First-principles data

Within HSE06, Mg on Zr's site next to N on O's site in monoclinic ZrO2 (P21/c) (charge 0, spin 1/2, on the O site with 3 Zr at a mean 2.09 Å, about C1 symmetry, nucleus: O with 3 Zr at 2.03 to 2.14 Å, 2.67 Å from the atom with the most spin) is found to have an isotropic ¹⁷O hyperfine coupling a of -12.2 MHz, an axial ¹⁷O hyperfine coupling b (A∥ = a + 2b) of -5.58 MHz, a quadrupole coupling eQVzz/h of ¹⁷O of -0.59 MHz, a field-gradient asymmetry η of 0.70, a net spin on the atom (in its Voronoi cell) of 0.033 electrons and a net s spin on the atom (in its PAW sphere) of 0.002 electrons.
Within HISS, H interstitial in amorphous Ga-Sn-O (Ga:Sn = 1:1) (averaged across sites) (remark: a learned potential made the glass; not checked against measurements; some of its traps are shallow in r2SCAN, and may ionise in a larger cell) is found to have a transition level below conduction band (+1/-1) of -0.17 eV and a transition level below conduction band (+1/-1, after any downhill hop at each charge) of -0.15 eV.
Within PBE0-D3(BJ) on r2SCAN+rVV10 geometries, the reaction Ge-Se + HCl → Ge-Cl + H-Se of one molecule with one Ge-Se bond in amorphous phase of GeSe2 (scission of a representative 2.35 Å bond, with 4 Se around the attacked germanium and 2 Ge subtending 107° at the leaving selenium) (remark: the same calculation in r2SCAN+rVV10 missed its lab check on reaction energies; a learned potential made the glass) is found to have a reaction energy (from the free gas and the empty glass, negative if favourable) of 0.42 eV.
an O vacancy holding one H in amorphous In-Ga oxide (In:Ga = 2:1) was studied in HISS (remark: a learned potential made the glass; not checked against measurements; in r2SCAN it would probably ionise first at some sites), where its standard deviation over sites of the lowest single-hop barrier (charge +1, from H on metal to a hydroxyl) equals 0.47 eV.
Within TASK, near-interfacial O_i defect in an a-Al2O3/a-InGa3Zn2O8 stack (0.8 Å from interface 1 on the a-InGa3Zn2O8 side, q = +1: 1 O + 1 Zn neighbours, q = -2: 1 Al + 1 Ga + 1 Zn neighbours) (remark: one site in one model; includes a wider rearrangement of the stack; the defect moves or rebonds away from this site; not converged with the cell's size; its depth differs with its charge; the same calculation in HSE06 missed its lab check) is found to have an effective correlation energy U (charge -1) of -1.09 eV.
Within PBEsol ΔSCF on r2SCAN+rVV10 geometries, a Cl atom (in BCl2; bonded to B, and to W of the surface) of the adsorbed product of the step BCl3 → BCl2* + Cl* on pristine W(110) (at a coverage of 0.88/nm²) (remark: not checked against measurements; the product may have lower forms) is found to have a core-level Cl 2p3/2 binding-energy shift (relative to Cl bonded to B in gaseous BCl3, after adding the adsorbate-free surface's work function) of -2.69 eV.
The metal atom (of those within 4 Å) whose 1s level changes most at interstitial H (charge +1) in amorphous In-Ga-Zn-O (In:Ga:Zn = 3:1:2) was studied in r2SCAN ΔSCF (remark: not checked against measurements; a learned potential made the glass; without the cell's charged background, about 0.2 eV higher per unit of positive charge; some sites include a lasting rearrangement of the glass), where its core-level Zn 2p binding-energy shift (relative to its element's mean in the defect-free film, mean over 11 sites where that is Zn) equals 0.12 eV, its core-level Zn 2p binding-energy shift (relative to its element's mean in the defect-free film, lowest of 11 sites where that is Zn) equals -0.49 eV, its core-level Zn 2p binding-energy shift (relative to its element's mean in the defect-free film, highest of 11 sites where that is Zn) equals 0.48 eV, its core-level Zn 2p binding-energy shift (relative to its element's mean in the defect-free film, mean over the 7 sites where it's bonded to 4 O) equals 0.14 eV and its core-level Zn 2p binding-energy shift (relative to its element's mean in the defect-free film, mean over the 4 sites where it's bonded to 5 O) equals 0.07 eV.
Within r2SCAN on HSE06 geometries, Al substituting for Ga adjacent to F substituting for N (Al_Ga–F_N) in wurtzite GaN (No. 186) (charge +1, spin 1/2, about Cs symmetry, nucleus: Ga with 4 N at 1.94 to 1.95 Å, 3.13 Å from the atom with the most spin, mean of 2 alike) (remark: this charge is never the stable one) is found to have a net spin on the atom (in its Voronoi cell) of 0.008 electrons.
Within PBEsol ΔSCF on r2SCAN+rVV10 geometries, a C atom (bonded to H, 2 C and Ru; one of 7 alike) of intact adsorbed Ru(EtCp)2 on bare (10-10) face of AlN (at a coverage of 0.59/nm²) (remark: its lab check passed, but had no case like this; partly dissociated, with a bond stretched by over 18%) is found to have a core-level C 1s binding energy (from the vacuum level of the adsorbate-free surface, calibrated to one measured line) of 289.50 eV.
Ca-doped polar orthorhombic Hf0.25Zr0.75O2 (Pca2₁) with Ca on 6.25% of cation sites and charge-compensating vacancies on 3.12% of O sites (unstressed, disorder represented by a single Zr23Hf7Ca2O62 quasirandom cell) was studied in LDA (remark: not checked against measurements), where its mean optical permittivity equals 5.26.
An N atom (in C6H17HfN3; bonded to 2 C and Hf) of the adsorbed product of the step O-Hf(NMe2)3* + O → O-Hf(NMe2)2(NMeCH2)* + OH (earlier: Hf(NMe2)4 binds at O-H and loses NMe2 as HNMe2) on OH-terminated m-HfO2(-111) (terminal OH: 2.3 nm⁻², bridging OH: 2.3 nm⁻²) (at a coverage of 0.76/nm²) was studied in r2SCAN+rVV10 (remark: the product may have lower forms), where its bond length N-C equals 1.45 Å, its bond length N-Hf equals 2.06 Å and its height above the adsorbate-free surface's top heavy atom equals 2.8 Å.
Within r2SCAN+rVV10, the removal of one surface atom as MoBr5(g) on Br adsorbed on clean Mo(211), coverage 16.5 nm⁻² (simulation cell with a 0.97 nm² cross-section parallel to the surface) (remark: not checked against measurements; a rebuilt layer, which a real surface needn't reach; an upper bound) is found to have a removal energy (at the easiest site found, with any ligands taken from the surface) of 2.07 eV.